Calculated properties

Within LAK on r2SCAN geometries, a Zn atom (bonded to 4 O; 2.96 Å from the defect) at an O vacancy holding two H (charge 0; as two H on metals; the missing O was bonded to 1 In and 2 Ga; nearest metals Ga at 2.0 Å, Ga at 2.0 Å, In at 2.4 Å, Zn at 2.9 Å and Zn at 3.0 Å) in InGaZnO₄ in the amorphous phase (remark: such values missed their lab check; a learned potential made the glass) is found to have a ⁶⁷Zn quadrupolar coupling constant C_Q of -25.2 MHz.